{"formula": "rhombohedral CaLa₂Ir", "sg": "R3m, no. 160", "xc": "DFT-HSE06", "density of states within about 0.4 eV of the Fermi level [states/eV per atom]": 0.780}